{"compound": "Li4Ta3NbO12", "space_group": "R3", "system": "W on Ta's site", "method": "the study of a defect in DD-RSH-CAM (with r2SCAN's lattice and size correction)", "E_A − E_VBM of the defect (DD-RSH-CAM) [eV]": 4.89}
{"compound": "CuAu-ordered GaAs0.5P0.5", "system": "H_{i} defect", "method": "the study of a defect in DD-RSH-CAM (with r2SCAN's lattice and size correction)", "E_A − E_VBM of the defect (DD-RSH-CAM) [eV]": 1.14, "DD-RSH-CAM depth of the defect's deepest level from the nearer band edge [eV]": 0.77, "E_C − E_D of interstitial hydrogen (DD-RSH-CAM) [eV]": 0.77, "DD-RSH-CAM formation energy of H_i⁺ at the VBM referenced to H2 gas [eV]": 1.14}